Crystal; Symmetry; System; Functional; Remark; Result
Mo(110), with half a layer of O in threefold hollows (2×1); -; "surface Mo atom (bonded to 2 O and 10 Mo, and to O of the adsorbate; 1.1 Å below the adsorbate-free surface's top heavy atom; one of 2 alike) beside reacted H2O2 (split into 2 × OH (on Mo)), coverage 0.89 per nm²"; r²SCAN ΔSCF on r²SCAN+rVV10 geometries; other products may be lower; "core-level Mo 3d5/2 binding energy (from the Fermi level, calibrated to one measured line) 228.40 eV; core-level Mo 3d5/2 binding-energy shift (relative to the substrate's own line) 0.51 eV; initial-state part of the Mo 3d5/2 shift (relative to the substrate's own line) 0.64 eV; final-state (screening) part of the Mo 3d5/2 shift (relative to the substrate's own line) -0.13 eV"
loss of one H atom from adsorbed CH₃NCH to the surface, forming CH₃NC* and H*, on Al-terminated RuAl(100); -; -; rev-vdW-DF2; this method missed its lab check; activation barrier from the adsorbed reactant 0.98 eV
Ti(0001) with 0.8 Br per nm² on its terrace; -; etch step *TiBr2 + *Br → TiBr3(g) (the Ti is an adatom, and takes Br from the terrace), 1.19 nm² cell; rev-vdW-DF2//r²SCAN+rVV10; "not checked against measurements; its electronic state is in doubt; other bonds change too; r2SCAN+rVV10's magnetism here may be an artefact; the open-shell product is less sure"; "reaction energy (to the separated products) 5.42 eV; desorption energy of the gaseous product 5.21 eV; desorption energy of the gaseous product (from its lowest adsorbed form found) 5.06 eV"
gaseous GeCl2(PH3); -; name: dichloro(phosphine)germanium; binary-encounter-Bethe (BEB) theory on Hartree-Fock orbitals with an ωB97M-V threshold; not checked against measurements; "electron-impact ionization rate coefficient (Maxwellian electrons, kT = 2 eV) 4.6e-16 m³/s; electron-impact ionization rate coefficient (Maxwellian electrons, kT = 3 eV) 3.6e-15 m³/s; electron-impact ionization rate coefficient (Maxwellian electrons, kT = 5 eV) 2.3e-14 m³/s; electron-impact ionization rate coefficient (Maxwellian electrons, kT = 10 eV) 1.1e-13 m³/s"
aqueous cleavage of the B-O bond of B(OH)2-OPO(OH)2 (a cluster model of borophosphosilicate glass) by HF with H3O⁺; -; associative reaction path, 1 M etchant as a preformed complex, 3 added explicit waters; B3LYP-D4/C-PCM; this method missed its lab check; Gibbs energy rise at 25 °C (between the two points that set ωB97M-V's barrier) 25.7 kJ/mol
gas-phase TS connecting the reactants SiCl(CH₃)₃ and Si(NH₂)(OSiH₃)₃ with the products Si(CH₃)₃(NH₂) and SiCl(OSiH₃)₃; -; "singlet path, step 1 of 2; second reactant: a molecular model of an amino group on oxide; surface modeled: silicon oxynitride"; ωB97X-D3(BJ); -; "Si-Cl distance (bond that the reaction forms) 3.14 Å; Si-Cl Mayer bond order (bond that the reaction forms) 0.12"
AlN(0001), with NH2 on three in four of the top Al atoms and NH3 on the rest, carrying the product of N-H* + Ru(EtCp)2 → N-Ru(EtCp)* + EtCpH; -; reaction Ru(EtCp)* + H2 → RuH* + EtCpH, slab cell with a surface area of 1.00 nm²; rev-vdW-DF2//r²SCAN+rVV10; "not checked against measurements; a higher saddle may lie on the way; the polar slab has an unscreened field; the precursor's own reaction is doubtful; the reference surface relaxed to a lower form"; "activation barrier (from the adsorbed state) 1.38 eV; transition-state energy (relative to the separated reactants) 1.30 eV"
diamond cubic Si; Fd-3m; interstitial Y, charge +1, spin 1, about C3v symmetry, nucleus: Si with 4 Si at 2.31 to 2.55 Å and 1 Y at 2.57 Å, 2.57 Å from the atom with the most spin, mean of 3 alike; DD-PBE0 on HSE06 geometries; the ground state is unsure; net spin on the atom (in its Voronoi cell) 0.047 electrons
amorphous In-Ga-Zn oxide (In:Ga:Zn = 2:3:1); -; "In atom (bonded to 6 O; 3.87 Å from the defect) at interstitial H (charge -1; as H on metal; nearest metals Ga at 1.8 Å, In at 2.0 Å, Ga at 2.8 Å, Ga at 3.0 Å and Ga at 3.2 Å)"; HSE06 on r²SCAN geometries; "such values missed their lab check, which had only other elements; a learned potential made the glass; usually not the lowest form at this charge"; quadrupole coupling C_Q of ¹¹⁵In 219 MHz
hydrolytic cleavage of the silicon–oxygen bond of the SiO₂ model compound Si(OH)₃-OSi(OH)₃ by H₃O⁺ in aqueous acid; -; no further explicit waters, etchant at 1 mol/L, associative path; ωB97M-V/C-PCM//B3LYP-D4; "this method missed its lab check; with so few waters the separated reactants lie too high, so the etchant seems too reactive"; "Gibbs energy of the reactant complex relative to the separated reactants (25 °C) -32.3 kJ/mol; Gibbs energy of the first transition state relative to the separated reactants (Si-O forms, 25 °C) 46.1 kJ/mol; Gibbs energy of the intermediate relative to the separated reactants (adduct, 25 °C) 29.3 kJ/mol; Gibbs energy of the second transition state relative to the separated reactants (Si-O breaks, 25 °C) 40.0 kJ/mol; Gibbs energy of the product complex relative to the separated reactants (25 °C) 8.2 kJ/mol"
stepped Rh(100) surface with a single Ru adatom at a close-packed step; -; -; transition-state theory on RPBE with PBEsol's prefactor; "the same calculation in r2SCAN+rVV10 missed its lab check on barriers; functionals disagree on its spin; the prefactor is assumed, and may be tenfold off"; "rate per path of descending the step by exchange (25 °C) 0.13 s⁻¹; rate per path of descending the step by exchange (100 °C) 62 s⁻¹; rate per path of descending the step by exchange (250 °C) 71000 s⁻¹; rate per path of descending the step by exchange (400 °C) 3.5e+06 s⁻¹"
bare TiN(100); -; "reaction [C2H5O]* + Hf(NMe2)4 → NMe2* + [C2H5O]Hf(NMe2)3 (Hf(NMe2)4 = tetrakis(dimethylamido)hafnium) at a full inhibitor layer of ethanol (bound by EtOH → C2H5O* + ½ H2; 6.7 per nm²), 1.78 nm² cell, gas at 10 Pa"; transition-state theory on r²SCAN+rVV10; "not checked against measurements; from a constrained structure, not a true saddle; the final products' energy is unknown; with estimated vibrations"; "log10 of the net rate per site in s⁻¹, ignoring competing reactions (150 °C) -46.2; log10 of the net rate per site in s⁻¹, ignoring competing reactions (250 °C) -38.8; log10 of the net rate per site in s⁻¹, ignoring competing reactions (350 °C) -33.7"
SiO2 on Si0.75Ge0.25(001) strained to Si; -; Si dangling bond (backed by two Si and one Ge, a centre of the Pb family) near the interface, 0.9 Å into the Si0.75Ge0.25 from interface 1, total charge 0, reaction: Si-H + H2O → Si-OH + H2; r²SCAN+rVV10; "one path at one site in one model; an end point may not be fully relaxed; the reactants have a lower arrangement; not checked against measurements"; energy of the initial state relative to the neutral passivated site alone and H2O in the gas -0.22 eV
nitrogen-on-oxygen substitutional defect in amorphous indium-gallium-zinc oxide (In:Ga:Zn molar ratio of 1:1:2); -; substituting for O that had bonds to Ga (1.90 Å), Zn (2.08 and 2.25 Å) and In (2.09 Å), n-type limit (EF at CBM), ½N₂ and ½O₂ reservoirs; HSE06 hybrid DFT; "a learned potential made the glass; not checked against measurements, and a related check on crystals missed; one site in one model"; "formation energy (charge +1) 6.10 eV; formation energy (charge -1) 3.10 eV"
gaseous SiH(NH2)2⁺; -; singlet, cation of: diamidohydridosilicon; ωB97X-D3(BJ); -; "zero-point energy 1.699 eV; lowest harmonic wavenumber 274 cm-1; highest harmonic wavenumber 3666 cm-1"
RuI₂(CO)₃⁺ (isomerized) + CO + 2e⁻ channel in electron-impact ionization of gas-phase RuI₂(CO)₄; -; -; PBE0-D3(BJ)//ωB97X-D3(BJ); not checked against measurements; thermochemical threshold energy at 0 K 9.53 eV
reduced-density amorphous InGaZnO₄ (ρ = 5.53 g cm⁻³); -; "In atom (bonded to 6 O; 3.84 Å from the defect) at an O vacancy (charge 0; the missing O was bonded to 2 Ga and 3 Zn; nearest metals Zn at 1.7 Å, Ga at 1.7 Å, Ga at 2.3 Å, Zn at 2.4 Å and Zn at 2.5 Å)"; r2SCAN meta-GGA; "such values missed their lab check, which had only other elements; a learned potential made the glass"; "quadrupole coupling C_Q of ¹¹⁵In -132 MHz; field-gradient asymmetry η 0.39"
gas-phase dissociation SiH2(NHMe2) → SiH2 + HNMe2; -; -; B2GP-PLYP-D3(BJ)//ωB97X-D3(BJ); not checked against measurements; bond dissociation energy at 0 K 1.42 eV
gas-phase EI fragmentation pathway HNC + e⁻ → CN + H⁺ + 2e⁻; -; parent molecule: hydrogen isocyanide; PBE0-D3(BJ)//ωB97X-D3(BJ); -; thermochemical threshold energy at 0 K 18.48 eV
the gas-phase reaction Bi(NiPr2)3 → BiH(NiPr2)2 + iPrN=CMe2; -; -; ωB97M(2)//PBE0-D3(BJ); not checked against measurements; reaction enthalpy at 298 K 54.8 kJ/mol
hydroxylated monoclinic ZrO2(-111), with 4.5 bridging OH per nm²; -; "reaction O-H* + Ru(tmm)(CO)3 → O-Ru(CO)3(tmm·H)* (Ru(tmm)(CO)3 = tricarbonyl(trimethylenemethane)ruthenium) at a full inhibitor layer of acetic acid (bound by AcOH + OH* → C2H3O2* + H2O; 4.5 per nm²), less one molecule per cell,, 1.33 nm² cell"; HSE06-D3(BJ)//r²SCAN+rVV10; not checked against measurements; "transition-state energy (relative to the separated reactants) 1.15 eV; activation barrier (from the adsorbed state) 2.15 eV; shift of the transition-state energy by the inhibitor (inhibited less uninhibited surface, each at its best site) 0.96 eV; reaction energy (from the separated reactants to the adsorbed products) 0.26 eV"
wurtzite-structure AlN with 16.7% of its cation sites occupied by Lu; -; (0001) film, -1% epitaxial strain, one Al₄₀Lu₈N₄₈ SQS supercell; DFT (PBEsol); not checked against measurements; "lattice constant a 3.182 Å; lattice constant c 5.093 Å"
breakdown of COH already adsorbed on Al-terminated Al₃Ta(110) into OH* and adsorbed C; -; -; RPBE//rev-vdW-DF2; not checked against measurements; reaction energy (each species adsorbed separately) -1.17 eV
zinc-blende aluminum arsenide; -; La_Al, defect conc. 1E20/cm³, charge 0; PBEsol (partly with r²SCAN force constants) + T-matrix and Boltzmann transport; "the same calculation in r2SCAN missed its lab check; from a small supercell, whose images affect the defect strongly"; "lattice thermal conductivity at 300 K (with only the defect's mass change) 31.8 W/(m K); lattice thermal conductivity at 300 K (with only the defect's force-constant change) 22.0 W/(m K)"